According to HSE06+D3(BJ), the (110) Li4SrN2 surface in I41/amd (5.4 Å film) (remark: doubtful: the step to a band edge, which was taken from another method's bands, may not hold here) has an electron affinity (EA) of 2.16 eV.

According to r2SCAN, the (110) surface plane of clausthalite (lead selenide) (11.0 Å film) has an electron affinity (EA) of 4.27 eV. Measurements on PbSe (Fm-3m) find an electron affinity of 4.2 eV.

At the AM05 level, the (100) surface of Mg5SSe3Te in Imm2 (8.6 Å film) shows an electron affinity (EA) of 3.14 eV.

According to PBEsol, the (110) cubic boron nitride surface (5.1 Å film) has an electron affinity (EA) of 4.07 eV. Experiment gives BN (cubic, F-43m) an electron affinity of -0.3 eV.

At the revPBE+D3(BJ) level, a sheet of 4H-SnS2 in P63mc (3 layers) (remark: doubtful) shows an electron affinity (EA) of 5.55 eV. Measurements on SnS2 (P-3m1) find an electron affinity of 4.16 eV (single crystal, 300 K, slight surface contamination, possible band bending, XPS and IPES).

According to PBE, the (010) surface of Pb4SnSe5 in R-3m (8.6 Å film) has an electron affinity (EA) of 3.66 eV.

According to r²SCAN+rVV10, an isolated sheet of ordered InSe0.5S0.5 in R3m (1 layer) (remark: doubtful) has an electron affinity (EA) of 4.44 eV.

According to r2SCAN, an isolated sheet of PbCdTe2 in R3m (1 layer) (remark: doubtful) has an electron affinity (EA) of 4.33 eV.

At the PBEsol+D3(BJ) level, the (110) gallium antimonide-I surface (13.0 Å film) shows an electron affinity (EA) of 3.93 eV. When it is measured, the electron affinity is 4.06 eV (single crystal, (110) face, photoelectric threshold minus gap).

At the PBE0@PBE level, the (11-20) surface of wurtzite ZnSe in P63mc (4.0 Å film) shows an electron affinity (EA) of 2.62 eV. As measured, ZnSe (F-43m) has an electron affinity of 3.9 eV.

According to r²SCANh+D4, the (100) α-cadmium sulfate surface (16.3 Å film) has an electron affinity (EA) of 3.97 eV.

At the LDA level, an isolated sheet of Sb2SeSTe in P2/m (3 layers) shows an electron affinity (EA) of 4.85 eV.

According to PBEsol, the (10-10) Ga3AlIn2N6 surface in P31m (14.8 Å film) has an electron affinity (EA) of 4.25 eV.

According to PBEsol+D3, an isolated sheet of BiSbI6 in R3 (2 layers) has an electron affinity (EA) of 4.07 eV.

According to HSEsol, an isolated sheet of TlGaSeTe in R3m (2 layers) (remark: doubtful) has an electron affinity (EA) of 3.73 eV.

According to PBEsol, the (0001) alpha-quartz silica surface in P3121 (9.1 Å film) has an electron affinity (EA) of 4.75 eV. Measurements on SiO2 (amorphous) find an electron affinity of 0.9 eV (300 K, approximate).

At the PBEsol level, the (010) surface plane of tantalum pentoxide (Ta2O5) in Pmmn (6.6 Å film) shows an electron affinity (EA) of 3.85 eV. In experiments on Ta2O5 (phase not stated), the electron affinity is 3.3 eV.

According to PBE, the (110) YSc2N3 surface in I4/mmm (4.6 Å film) has an electron affinity (EA) of 2.51 eV.

According to PBEsol, the (11-20) surface of TlBiSeTe in R3m (6.6 Å film) has an electron affinity (EA) of 4.16 eV.

According to PBE, the (010) surface of HfTiO4 in P21212 (10.1 Å film) has an electron affinity (EA) of 3.88 eV.

At the PBE level, the (110) surface of Na2PS3 in C2/m (5.6 Å film) shows an electron affinity (EA) of 2.03 eV.

According to HSE06, the (11-20) surface plane of potassium lutetium tetrafluoride (KLuF4) in R-3m (7.8 Å film) has an electron affinity (EA) of 1.04 eV.

According to r2SCAN, the (010) ordered Sc0.6In0.2Al0.2N surface in Cm (4.5 Å film) has an electron affinity (EA) of 1.93 eV.

According to LDA, the (100) Li2Sr2CTe surface in Pmn21 (8.2 Å film) has an electron affinity (EA) of 2.45 eV.